Calculated properties

We ran DFT-PBE on monoclinic In4Ga6ScAlN12 in Cm, monoclinic and found that its energy of mixing from In2Ga3AlN6 and In2Ga3ScN6 in the Pm structure is 1.135 meV/atom.